DFT results

formula  symmetry  system  functional  theoretical direct band gap [eV]
Mg₃Ga₂O₆  R3m, #160  (0001) in-plane biaxial strain of -2.4%  HSE  4.713